Calculated properties

orthorhombic As6 Ca5 Sn2 (Pbam) by r²SCAN+rVV10 → formation energy relative to the convex hull 11 meV per atom, E_coh per atom 3.84 eV atom⁻¹, ρ 4.44 g/cc, formation energy with SOC -1.044 eV atom⁻¹
orthorhombic Ca1 In1 Se3 Tl1 (Cmcm) by r²SCAN+rVV10 → formation energy relative to the convex hull 74 meV per atom, E_coh per atom 3.70 eV atom⁻¹, ρ 5.68 g/cc, formation energy with SOC -1.123 eV atom⁻¹